Calculated properties

| formula | symmetry | system | theory | density of states within about 0.2 eV of the Fermi level [states/eV per atom] |
|---|---|---|---|---|
| NbVN2 | Imm2, orthorhombic | -1.2% strain applied along the [001] axis | HSE12s | 0.046 |